Computed values

With PBEsol, we obtain for Ga4Sc3AlO12 (P1) a density of 4.665 g/cc, a mean nearest-neighbor separation of 1.875 Å, a unit-cell parameter a of 6.276 Å, a cell parameter along the b axis of 6.447 Å, a unit cell dimension c of 6.682 Å and an average distance from Al to its 4 nearest neighbors of 1.778 Å.

With PBEsol, we obtain for In3P2Sb (I-4m2) an average volume per atom of 28 Å³ per atom.

With vdW-DF-cx, we obtain for a two-dimensional crystal of ordered InSe0.5S0.5 (Cm) (1 layer) an electron affinity of 4.3 eV.

Calculations on Cd substituting for Zn in wurtzite ZnS (P63mc) (1 in 18) with r2SCAN yield a unit-cell parameter a of 3.824 Å, a unit cell dimension c of 6.274 Å, an average distance from the impurity site to the 4 nearest atoms of 2.505 Å and an atomic volume change ΔΩ/Ω_0 of 1.522 %.